Computed values

Within DFT-PBE, orthorhombic La2Y2SbBi3 in Pmm2, no. 25 (2 + 2 superlattice) is found to have a mean Y–neighbor distance (6 nearest neighbors) of 3.195 Å.